Computed values

[r2SCAN] InAl3As2Sb2 (P3m1), (11-20) surface plane, 8.5 Å slab: ionization potential (IP) = 5.19 eV